We ran DFT-r2SCAN on TlCdHfF7 (space group Cmcm, no. 63) and found that its net moment is 0.00 μB per atom.
When zircon-type LuPO4 is calculated with DFT-HSE06, the net moment is 0.00 μB per atom.